At the HSE06 (partly with r2SCAN force constants) + T-matrix and Boltzmann transport level, Cu on In's site in bixbyite In2O3 in Ia-3 (S6-symmetric In site, neutral, 2 unpaired electrons, 1e20 defects/cm³) (remark: the same calculation in r2SCAN missed its lab check; leaves out scattering by the defect's spin or reorientation) shows a mean phonon-defect scattering rate (0.5 THz) of 0.0090 ns⁻¹, a mean phonon-defect scattering rate (1 THz) of 0.13 ns⁻¹, a mean phonon-defect scattering rate (1.5 THz) of 0.59 ns⁻¹, a mean phonon-defect scattering rate (2 THz) of 1.8 ns⁻¹, a mean phonon-defect scattering rate (3 THz) of 20 ns⁻¹ and a mean phonon-defect scattering rate (4 THz) of 31 ns⁻¹. According to RPBE//rev-vdW-DF2, the (301) surface of Pt2Si in I4/mmm (outer planes as cut: Si/Pt/Pt/Si at depths of 0.0/0.3/1.0/1.3 Å, axes: 4.0 × 4.0 × 6.0 Å) (remark: not checked against measurements) has a work function of 4.86 eV. In experiments on Pt2Si (I4/mmm), the work function is 5.6 eV. At the r2SCAN meta-GGA level, an O atom (bonded to 1 In, 1 Ga and 1 Zn at 1.82 to 2.06 Å) in amorphous InGaZnO4 of low density (5.24 g/cm³) (defect-free, quenched sample 5) (remark: such values missed their lab check; a learned potential made the glass) shows a quadrupole coupling C_Q of ¹⁷O of 4.74 MHz and a field-gradient asymmetry η of 0.49. At the r2SCAN+rVV10 level, Hf_ad on free-standing ML 2H-WSe2 (remark: the same atoms are lower as another defect; not checked against measurements) shows a formation energy when neutral (from hcp Hf) of 4.90 eV.